## amorphous In-Zn oxide (In:Zn = 2:1), O atom (bonded to 3 In and 1 Zn at 1.98 to 2.11 Å), defect-free, quenched sample 7
HSE06 on r²SCAN geometries results
remark: such values missed their lab check; a learned potential made the glass
nuclear quadrupole coupling constant C_Q of ¹⁷O: 1.86 MHz

## HfSSe (S/Hf/Se, bottom to top) atop monolayer SnS₂, AbC BaC stacking, stacking sequence read from the bottom up, capital letters denote anions, lattice-matched by strain
rev-vdW-DF2 results
remark: not checked against measurements
VBM relative to the vacuum level above: -5.927 eV
E_CBM − E_vac (top side): -5.462 eV

## a-InGaZnO (In:Ga:Zn = 2:3:1), O atom (bonded to 1 In, 1 Ga and 1 Zn; 3.20 Å from the defect) at an O vacancy (charge +2; the missing O was bonded to 2 Ga and 1 Zn; nearest metals Zn at 2.2 Å, In at 2.5 Å, Ga at 2.7 Å, Ga at 3.0 Å and Zn at 3.2 Å)
DFT (r2SCAN) results
remark: not checked against measurements; a learned potential made the glass; without the cell's charged background, about 0.2 eV higher per unit of positive charge; with the core hole its sign may differ
initial-state contribution to the O 1s binding energy shift from the average over O atoms in the defect-free film: 0.11 eV
O 1s binding energy shift in the initial-state approximation, relative to the same atom without the defect: 0.21 eV

## B diffusion in bulk fcc Cu
RPBE results
remark: the same calculation in r2SCAN missed its lab check
ΔE_sub of B relative to the most stable B state there: 0.42 eV
energy of B in the interstitial position above its ground-state configuration there: 0.00 eV

## *N₂H₄ → *NH₂NH + *H on CH₂CHCH₂*-precovered Ir(111), 2.9 CH₂CHCH₂* nm⁻², supercell area of 1.03 nm²
optB88-vdW//rev-vdW-DF2 results
remark: the same calculation in rev-vdW-DF2 missed its lab check on clean surfaces' barriers; the layer rearranges into a higher form than its reference, and a lower one may exist
reverse barrier height, E_b,rev, from products at infinite separation on the surface: 1.02 eV

## triclinic Ge₄SeS₃ [P1̄, triclinic], W(Ge), atomically ordered alloy, substitution at the 2i Wyckoff site, 3 neighbouring S atoms, average site–S distance 2.44 Å
r²SCAN+rVV10 with HSE06 band edges results
remark: spin-orbit coupling matters here, and is left out; less sure for a partly filled d or f shell
(+1/0) defect level above the top of the valence band: 0.66 eV
(+1/0) defect level below the bottom of the conduction band: 0.96 eV
(0/−1) defect level above the top of the valence band: 0.93 eV
(0/−1) defect level below the bottom of the conduction band: 0.69 eV
(−1/−2) defect level above the top of the valence band: 1.18 eV
(−1/−2) defect level below the bottom of the conduction band: 0.44 eV

## cubic ZrN [Fm3̄m, cubic], substrate-free layer, 3.04 nm thick, parallel to the (111) plane, 23-atomic-layer slab, Zr termination on both surfaces, competing spin configuration, largest moment 0.25 μ_B, sum of moments 0 μ_B
PBEsol on rescaled r²SCAN geometries results
remark: functionals differ widely on its moments
energy per 23-atom cell relative to the spin state with moments of up to 0.08 μB summing to 0 μB: 0.001 eV

## AlN, Ta(Al), charge -1, spin 3/2, about Cs symmetry, nucleus: Al with 4 N at 1.85 to 1.91 Å, 5.25 Å from the atom with the most spin
hybrid DFT (HSE06) results
remark: sensitive to the k-mesh; the sign means little, as η is near 1
²⁷Al nuclear quadrupole coupling constant (NQCC): 2.75 MHz
η_EFG: 0.97

## a-InGaZnO (In:Ga:Zn = 3:2:1), O atom (bonded to 1 In, 1 Ga and 1 Zn; 3.05 Å from the defect) at an O vacancy holding two H (charge +2; as one H on metal and a hydroxyl; the missing O was bonded to 2 In, 1 Ga and 1 Zn; nearest metals Zn at 1.8 Å, Ga at 1.9 Å, In at 2.8 Å, In at 2.8 Å and In at 3.2 Å)
LAK on r²SCAN geometries results
remark: such values missed their lab check; a learned potential made the glass
nuclear quadrupole coupling constant C_Q of ¹⁷O: 5.43 MHz

## TS1 structure for attack of H₃PO₄ on Si(OH)₃-OSi(OH)₃ (a molecular model of SiO₂) leading to Si–O cleavage in water, no further explicit waters, etchant at 1 mol/L, associative path; at this point: Si-O forms and H transfer
B3LYP-D4/C-PCM results
distance between the central Si and the leaving O: 1.780 Å
imaginary frequency (absolute value): 332 cm-1
length of the partially formed Si-O bond: 1.846 Å
angle between the incoming and leaving groups at the reaction center: 86 °

## bimolecular oxidative-addition reaction between Ni(CO)₃(g) and H₂S(g) producing NiH(SH)(CO)₃(g)
ωB97X-D3(BJ) results
remark: a species has a lower, rearranged form
entropy of reaction at 298 K and 1 bar: -137.0 J/(mol K)
vibrational zero-point term in Δ_rH: 5.8 kJ/mol

## a-InGaZnO (In:Ga:Zn = 1:4:1), Ga atom (bonded to 5 O; 2.48 Å from the defect) at interstitial H (charge -1; as a hydroxyl; nearest metals Zn at 2.4 Å, Ga at 2.5 Å, In at 2.6 Å, Zn at 2.7 Å and Zn at 2.7 Å)
HSE06 on r²SCAN geometries results
remark: such values missed their lab check; a learned potential made the glass; it may ionize in a larger cell; metals trap two of the electrons, and in HSE06 such forms are almost never as stable as charge +1
nuclear quadrupole coupling constant C_Q of ⁷¹Ga: -26.5 MHz

## Al(CH3)2 adsorbed on Al/Ir-terminated IrAl(110) precovered with 15.6 Ir per nm², 1.02 nm² cell
rev-vdW-DF2 results
remark: this method missed its lab check on clean surfaces; an adsorbed state may be short-lived
formation energy, ΔE_form, using solid Al, CH₄ gas and H₂ gas as references: -1.02 eV
change in adsorption energy relative to the clean surface (positive = weaker binding): -0.54 eV

## AlAs, O(As), charge -1, Cs symmetry, local vibrational mode: the 6th highest of 8, in a phonon gap
DFT (r2SCAN) results
remark: its lab check passed, but had no case like this
Δω_harm (¹⁶O → ¹⁸O at the defect O): -6.8 cm-1

## bare Ag(111), ordered monolayer of the phosphonic acid C11H25O3P (R-PO(OH)2 → RPO3H* + ½ H2, R = undecyl), 3.47 molecules per nm², 1 per cell
optB88-vdW on rev-vdW-DF2 geometries results
remark: this kind of calculation missed its lab check; such changes were mostly too negative; noisy by about 0.05 eV
work function shift ΔΦ on coating: -0.50 eV

## Mo(110) surface with θ_O = 0.5 ML in threefold hollow sites and (2×1) order, one impact of a neutral 25 eV Kr atom, incident along the normal, on a line that passes 0.97 Å from Mo 0.1 Å below the top and 1.70 Å from Mo at the top, slab at 0 K, depths below the host's highest atom, negative above it
r²SCAN molecular dynamics results
remark: one trajectory, not a mean
potential energy gained by the system at time 54.9 fs: 10.19 eV
potential energy gained by the system at time 87.9 fs: 13.64 eV
potential energy gained by the system at time 114.9 fs: 16.12 eV
potential energy gained by the system at time 141.9 fs: 16.62 eV
potential energy gained by the system at time 189.9 fs: 10.26 eV
potential energy gained by the system at time 213.9 fs: 7.04 eV

## amorphous In-Zn oxide (In:Zn = 1:3), In atom (with a share of the trapped electrons; neighbours O at 2.12, 2.17, 2.27 and 2.31 Å; nearest metal Zn at 2.85 Å; 1.68 Å from the defect) at an O vacancy (charge 0; the missing O was bonded to 1 In and 3 Zn; nearest metals In at 1.7 Å, Zn at 1.8 Å, Zn at 2.1 Å, Zn at 2.5 Å and In at 3.3 Å)
LAK ΔSCF on r²SCAN geometries results
remark: not checked against measurements; a learned potential made the glass; it may ionize in a larger cell
ΔE_B(In 3d) with respect to the pristine-film In average: -0.88 eV

## HfCp2Cl2 adsorbed on bare Ru(0001), coverage 0.99 per nm², intact
r²SCAN+rVV10 results
remark: partly dissociated, with a bond stretched by over 18%
shortest Hf-Ru bond length between adsorbate and surface: 2.58 Å
shortest C-Ru bond length between adsorbate and surface: 2.16 Å
maximum change in Hf–C bond length upon adsorption: 2.510 Å
maximum change in Hf–Cl bond length upon adsorption: 0.170 Å
largest C-C bond length change, adsorbed minus free molecule: 0.097 Å

## reaction ScCp2Cl* → ScCp2* + Cl* on Al/Sc-terminated Al3Sc(111) precovered with 6.9 CH3 per nm², supercell area of 2.03 nm²
harmonic transition-state theory on RPBE//rev-vdW-DF2 results
remark: may be too fast, as any rise to the separated fragments isn't counted
log10 of the reactive sticking coefficient at 300 °C, neglecting site blocking by the layer: -21.9

## hexagonal Os [P6₃/mmc, hexagonal], vacancy-trapped nitrogen, equilibrated vacancies, P_N₂ = 1 bar, provided no compound phase forms
r²SCAN+rVV10 on rescaled r²SCAN geometries results
remark: not checked against measurements
log10 of the nitrogen solubility (atoms per host atom) at 100 °C: -63.8
log10 of the nitrogen solubility (atoms per host atom) at 400 °C: -37.2
log10 of the nitrogen solubility (atoms per host atom) at 800 °C: -24.9

## interstitial H in amorphous In-W-Zn oxide (In:W:Zn = 3:1:2)
HSE06 (relaxed in HSE06) results
remark: a learned potential made the glass; not checked against measurements; the RPA puts such levels lower in energy; single trapped electrons weren't searched, and may be lower in hybrids
inter-sample SD of the (+1/-1) defect transition level from each charge state's minimum-energy site (non-hydride configurations excluded at q = -1): 0.15 eV
sample-to-sample standard deviation of the +1/-1 charge-state transition level, between the ground-state sites of each charge: 0.23 eV

## amorphous Ga2O3, O atom (bonded to 3 Ga at 1.84 to 2.13 Å), defect-free, quenched sample 5
HSE06 on r²SCAN geometries results
remark: such values missed their lab check; a learned potential made the glass
nuclear quadrupole coupling constant C_Q of ¹⁷O: 6.66 MHz

## cubic Al [Fm3̄m, cubic], adsorbed N* on the (111) facet, unreconstructed, B step (close-packed, triangular microfacet), vicinal (332), terrace width 13.1 Å, 1 N per 8.5 Å of step, N at the step bonded to 2 step-foot, 1 terrace and 1 step-edge Al
r²SCAN+rVV10 on rescaled PBEsol geometries results
remark: not checked against measurements
relative energy ΔE with respect to the most favorable terrace site: -0.15 eV

## C on Si's site near the interface of SiO2 on 4H-SiC(1-100), 1.3 Å into the 4H-SiC from interface 2, at a site bonded to 3 C + 1 O
hybrid DFT (HSE06) results
remark: one site in one model
total spin magnetic moment (q = +1): 1 μB
shortest interatomic distance from the C atom to a bonded neighbour, O, charge state +1: 1.313 Å
atomic charge of C in the intrinsic atomic orbital basis, charge state +1: 0.41 e
maximum Hirshfeld spin moment on a single atom (C), charge state +1: 0.54 μB

## H-covered GaN(0001), neutral Sn atom on Ga's site, H on three top atoms in four, 1.05 nm² cell
HSE06-D3(BJ)//r²SCAN+rVV10 results
remark: r2SCAN+rVV10 missed its lab check; the polar slab has an unscreened field; the reference has a trapped carrier, so it depends on that one's depth
E_seg (atomic layer 5 → covered site in layer 1, negative = favorable): -1.21 eV
segregation energy from the fifth atomic layer to a threefold top-layer site (negative if favourable): -1.78 eV
segregation energy, E(atomic layer 3) − E(atomic layer 5): -0.46 eV

## hydroxylated α-Al₂O₃(0001) surface with 15.3 bridging OH groups per nm², band of the bend of OH bonded to two Al (the highest in wavenumber of 3 such; 2 modes per cell) at the reacting site after the step O-H* + (O)2HfCl2* → (O)3HfCl* + HCl (earlier: HfCl4 binds at O-H and loses Cl as HCl, then the grafted group loses Cl as HCl to another O-H), 1.4 nm² surface cell
DFT (PBEsol) results
remark: not checked against measurements; the product may have lower forms; rough, from few k-points
sum of the two in-plane components of the infrared intensity per cell: 790 km/mol

## single bromine atom on a suspended single-layer 1H-WS₂ membrane with one sulfur atom missing from its upper side
RPBE-D3(0) on r²SCAN+rVV10 geometries results
remark: r2SCAN+rVV10 missed the one such barrier measured; bonds of the sheet break open; partly strain, at r2SCAN+rVV10's lattice constant
penetration TS energy referenced to an adatom on the defect-free sheet: 7.24 eV

## amorphous oxide of In and Zn in the atomic ratio 1:5, O atom (bonded to 4 Zn; 2.80 Å from the defect) at an O vacancy holding two H (charge +2; as one H on metal and a hydroxyl; the missing O was bonded to 2 In and 2 Zn; nearest metals Zn at 1.9 Å, Zn at 1.9 Å, In at 2.6 Å, In at 2.9 Å and Zn at 3.3 Å)
DFT (r2SCAN) results
remark: not checked against measurements; a learned potential made the glass; without the cell's charged background, about 0.2 eV higher per unit of positive charge; with the core hole its sign may differ
initial-state contribution to the O 1s binding energy shift from the average over O atoms in the defect-free film: -0.36 eV
O 1s binding energy shift in the initial-state approximation, relative to the same atom without the defect: -0.03 eV

## amorphous In-Ga-Zn oxide (In:Ga:Zn = 4:1:1), Ga atom (bonded to 4 O at 1.84 to 1.87 Å), defect-free, quenched sample 7
HSE06 on r²SCAN geometries results
remark: such values missed their lab check; a learned potential made the glass
nuclear quadrupole coupling constant C_Q of ⁷¹Ga: -18.7 MHz

## SiCl₃OCH₃* → SiCl₂OCH₃* + Cl* on Si-terminated ZrSi₂(021) (c < a < b)
RPBE//rev-vdW-DF2 results
remark: the saddle is mainly another motion than the bond's breaking
energy of the activated complex relative to the reactant in the gas phase: 0.96 eV

## aqueous-phase reaction of OH⁻ with Si(SiH₃)F₂-SiH₃ (Si cluster model) that breaks the Si-Si bond, 1 additional explicit water molecule(s), etchant 1 mol/L, associative pathway
ωB97M-V/SMD//B3LYP-D4 results
remark: this method missed its lab check; the change with temperature is unreliable; with so few waters the barrier may be far off
Gibbs free energy of activation ΔG‡ at 80 °C for the greatest climb from the reactants or any previously reached minimum: 38.7 kJ/mol
log10 of the per-bond transition state theory rate in s⁻¹ at 80 °C in 1 M etchant: 7.1

## Sr-site co-substituted SrHfO₃ perovskite (1 Bi + 1 Li, 8-f.u. cell), lowest-energy configuration found, zero stress, space group Pm, pseudocubic axes with a ≤ b ≤ c
r²SCAN+rVV10 results
remark: not checked against measurements
length of lattice vector a: 4.050 Å
unit cell parameter b: 4.057 Å
lattice parameter c: 4.087 Å
cell volume divided by the number of formula units: 67.15 Å^3
mean octahedron–anion–octahedron bond angle: 155.3 °
largest cell-angle deviation Δθ_max from 90°: 0.6 °